Simulation summary

According to r2SCAN, YCu2Zn9 (I41/amd) has a calculated density of 7.57 g/cm3, a signed distance to the hull of all other phases (positive above) of -10 meV/atom, an energy of cohesion of 2.37 eV atom⁻¹ and a N(EF) of 0.22 per eV per atom.
According to r2SCAN, In3 Pd7 (C2/m, #12) has a calculated density of 11.11 g/cm3, a signed distance to the hull of all other phases (positive above) of 2 meV/atom, an energy of cohesion of 4.13 eV atom⁻¹ and a N(EF) of 0.28 per eV per atom.